First-principles data

1. tungsten molybdenum sulfide W<sub>2</sub>MoS<sub>6</sub> (space group Cm, monoclinic), (001) biaxial strain, ε<sub>∥</sub> = +2.4%, ε<sub>⊥</sub> = 0: HSE06+D3(BJ) calculated direct gap E<sub>g</sub>,dir 1.954 eV, energy relative to the unstrained structure 11.02 meV atom⁻¹, avg. in-plane stress (+ = tension) 4.123 GPa
2. Ba<sub>3</sub>Sr<sub>3</sub>P<sub>3</sub>ICl<sub>2</sub> (space group Cm, monoclinic), -3.6% isotropic strain within the (001) plane: HSE12 calculated direct gap E<sub>g</sub>,dir 2.253 eV, energy relative to the unstrained structure 18.49 meV atom⁻¹, avg. in-plane stress (+ = tension) -2.457 GPa
3. H<sub>3</sub>S<sub>2</sub> (space group P1, triclinic), under an applied pressure of 1.5 GPa: HSE06+D3 calculated direct gap E<sub>g</sub>,dir 5.042 eV
4. zinc-blende MgSe (space group F-43m, cubic), +1.5% isotropic strain within the (001) plane: RS-DDH calculated direct gap E<sub>g</sub>,dir 4.085 eV; vs lab value: unstrained MgSe (zinc blende, F-43m): band gap 4.05 eV (300 K)
5. ZnGaSbTe (space group R3m, rhombohedral): GW (G0W0 from HSE06) calculated direct gap E<sub>g</sub>,dir 1.623 eV
6. barium magnesium antimonide Ba<sub>2</sub>MgSb<sub>2</sub> (space group Cmc2<sub>1</sub>, orthorhombic): HSE06 calculated direct gap E<sub>g</sub>,dir 1.529 eV
7. strontium titanium fluoride SrTiF<sub>6</sub> (space group Fm-3m, cubic), using the SrGeF<sub>6</sub> cell parameters: TPSS calculated direct gap E<sub>g</sub>,dir 5.241 eV
8. K2CdSiSe4 (space group I-42m): HSE06 calculated direct gap E<sub>g</sub>,dir 3.401 eV